Simulation summary

At the transition-state theory on rev-vdW-DF2//r2SCAN+rVV10 level, tetrakis(dimethylamido)hafnium adsorbed on a full inhibitor layer of CF3COOH (bound by CF3COOH + NH2* → C2O2F3* + NH3; 3.4 per nm²), less one molecule per cell, on amorphous Si3N4 with 4.3×10¹⁴ cm⁻² NH2 and 4.3×10¹⁴ cm⁻² NH (1.16 nm² cell) (remark: not checked against measurements; one patch of a glass that a learned potential made; the slab has a lower form; with estimated vibrations) shows a log10 of the rate constant of molecular desorption in s⁻¹ (150 °C) of 12.5.
According to transition-state theory on HSE06-D3(BJ)//r2SCAN+rVV10, bis(diethylamino)silane adsorbed on a full inhibitor layer of (dimethylamino)trimethylsilane (bound by SiMe3(NMe2) + H* → SiC3H9* + C2H7N; 2.8 per nm²), less one molecule per cell, on amorphous SiO2 with 4.1 OH per nm² (1.45 nm² cell) (remark: not checked against measurements; one patch of a glass that a learned potential made; the slab has a lower form; with estimated vibrations) has a log10 of the rate constant of molecular desorption in s⁻¹ (150 °C) of 11.3 and a log10 of the rate constant of molecular desorption in s⁻¹ (250 °C) of 12.8.
At the transition-state theory on r2SCAN+rVV10 level, (cyclopentadienyl)tris(dimethylamido)hafnium adsorbed on a full inhibitor layer of trichloro(propyl)silane (bound by Si(nPr)Cl3 → SiC3H7* + 3 Cl*; 1.3 per nm²) on bare W(110) (1.48 nm² cell) (remark: not checked against measurements; the inhibitors move aside, over an unknown barrier; with estimated vibrations) shows a log10 of the rate constant of molecular desorption in s⁻¹ (150 °C) of 11.0.
At the transition-state theory on optB88-vdW//r2SCAN+rVV10 level, tetrakis(dimethylamido)hafnium adsorbed on a full inhibitor layer of hexanethiol (bound by HexSH → C6H13S* + ½ H2; 6.1 per nm²), less one molecule per cell, on bare Cu(111) (1.48 nm² cell) (remark: not checked against measurements; with estimated vibrations) shows a log10 of the rate constant of molecular desorption in s⁻¹ (150 °C) of 10.7 and a log10 of the rate constant of molecular desorption in s⁻¹ (250 °C) of 12.3.
According to transition-state theory on HSE06-D3(BJ)//r2SCAN+rVV10, tetrakis(dimethylamido)hafnium adsorbed on a full inhibitor layer of 1,2,4-triazole (bound by triazole + OH* → C2H2N3* + H2O; 4.2 per nm²), less one molecule per cell, on a-HfO2 slab with 6.7 surface OH per nm² (1.19 nm² cell) (remark: not checked against measurements; one patch of a glass that a learned potential made; with estimated vibrations) has a log10 of the rate constant of molecular desorption in s⁻¹ (150 °C) of 12.6.
According to transition-state theory on rev-vdW-DF2//r2SCAN+rVV10, bis(ethylcyclopentadienyl)ruthenium adsorbed on a full inhibitor layer of butanethiol (bound by BuSH → C4H9S* + ½ H2; 5.9 per nm²), less one molecule per cell, on clean (110) facet of Mo (1.54 nm² cell) (remark: not checked against measurements; with estimated vibrations) has a log10 of the rate constant of molecular desorption in s⁻¹ (150 °C) of 12.2.
According to transition-state theory on optB88-vdW//r2SCAN+rVV10, bis(tert-butylimido)bis(dimethylamido)molybdenum adsorbed on a full inhibitor layer of aniline (bound by aniline + OH* → C6H6N* + H2O; 4.5 per nm²) on a-Al2O3 slab with 7.2 surface OH per nm² (1.11 nm² cell) (remark: not checked against measurements; crowded by its periodic images; one patch of a glass that a learned potential made; the slab has a lower form; with estimated vibrations) has a log10 of the rate constant of molecular desorption in s⁻¹ (150 °C) of 7.9, a log10 of the rate constant of molecular desorption in s⁻¹ (250 °C) of 10.2 and a log10 of the rate constant of molecular desorption in s⁻¹ (350 °C) of 11.7.
At the transition-state theory on r2SCAN+rVV10 level, bis(2,4-dimethylpentadienyl)ruthenium adsorbed on a full inhibitor layer of butanethiol (bound by BuSH → C4H9S* + ½ H2; 5.7 per nm²), less one molecule per cell, on bare Ru(0001) (1.57 nm² cell) (remark: not checked against measurements; with estimated vibrations) shows a log10 of the rate constant of molecular desorption in s⁻¹ (150 °C) of 12.2.
According to transition-state theory on optB88-vdW//r2SCAN+rVV10, tricarbonyl(2,3-dimethylbutadiene)ruthenium adsorbed on a full inhibitor layer of pyridine (bound by pyridine → C5H4N* + ½ H2; 4.5 per nm²), less one molecule per cell, on clean TiN (100) facet (1.78 nm² cell) (remark: not checked against measurements; its electronic state is in doubt; with estimated vibrations) has a log10 of the rate constant of molecular desorption in s⁻¹ (150 °C) of 12.3.
According to transition-state theory on rev-vdW-DF2//r2SCAN+rVV10, H2 adsorbed on clean (111) facet of Ir (1.02 nm² cell) (remark: this method missed its lab check on desorption) has a log10 of the rate constant of molecular desorption in s⁻¹ (150 °C) of 11.6, a log10 of the rate constant of molecular desorption in s⁻¹ (250 °C) of 11.5, a log10 of the rate constant of molecular desorption in s⁻¹ (350 °C) of 11.4 and a log10 of the rate constant of molecular desorption in s⁻¹ (450 °C) of 11.3.